Co5Sr6O15 (001) (space group #5), O termination above SrCo, from the bulk band edges / r2SCAN+U / ionization potential: 4.3 eV